First-principles data

near-interface carbon interstitial in SiO$_2$/4H-SiC(1$\bar{1}$00), interface 1, 1.0 Å into a-SiO$_2$, charge +2: bonded to 1 C + 1 O, charge -2: bonded to 1 O by HISS (remark: one site in one model; one charge is only metastable; includes a wider rearrangement of the stack; its rebonding leaves an atom further out short of a bond; the same calculation in HSE06 missed its lab check) → thermodynamic transition level ε(+2/+1) relative to the 4H-SiC valence band maximum -0.10 eV, thermodynamic transition level ε(-1/-2) relative to the 4H-SiC valence band maximum 3.93 eV